Computed values

The reaction O-H* + O-SiH2(NEt2)* → (O)2SiH2* + HNEt2 (later ligand exchange; following O-H* + SiH2(NEt2)2 → O-SiH2(NEt2)* + HNEt2; the grafted Si is bonded to one O of the surface) on SiO2(101) (α-cristobalite, 4.9 single silanols/nm²) (in-plane supercell area of 1.63 nm²) was studied in rev-vdW-DF2//r2SCAN+rVV10 (remark: not checked against measurements), where its E(separated products) − E(initial state) equals 0.27 eV, its reaction energy excluding product desorption equals 0.04 eV and its volatile by-product desorption energy equals 0.24 eV. A Zn atom (bonded to 5 O; 2.66 Å from the defect) at an O vacancy holding one H (charge +1; as H on metal; the missing O was bonded to 1 Ga and 3 Zn; nearest metals Zn at 1.6 Å, Ga at 2.3 Å, Zn at 2.5 Å, Ga at 3.0 Å and Zn at 3.2 Å) in amorphous In-Ga-Zn oxide (In:Ga:Zn = 1:3:6) was studied in r²SCAN (remark: such values missed their lab check; a learned potential made the glass), where its QCC C_Q for Zn-67 equals 15.7 MHz and its ηQ equals 0.75. Ga_Ru in ruthenium aluminide [Pm-3m, No. 221] was studied in r²SCAN (remark: not checked against measurements), where its heat of solution of gallium (references: bulk Ga and bulk Ru) equals 0.31 eV. an adlayer of EtCp on Rh(100) (1.82 nm² cell) was studied in rev-vdW-DF2 (remark: not checked against measurements; a forced packing, past saturation; lies above a mixture of thinner and denser layers in rev-vdW-DF2), where its average formation energy per adsorbate at a coverage of 3.3 nm⁻², relative to gas-phase CH4 and H2 equals 5.06 eV.